Simulation summary

compound & symmetry & system & theory & Bader charge of Cu in the lowest-energy configuration [e] & μ(Cu) in the lowest-energy state [Bohr magnetons] & defect relaxation volume in the ground state [Å3] & shortest Cu–Si interatomic distance in the most stable configuration [Å] & shortest Cu–Rh interatomic distance in the most stable configuration [Å] \\
\hline
RhSi & Pnma & Cu migration by the vacancy mechanism, on Rh's site, paired with a vacancy of Rh, axes b < a < c & r2SCAN meta-GGA & 0.03 & 0 & -6.4 & 2.40 & 2.77 \\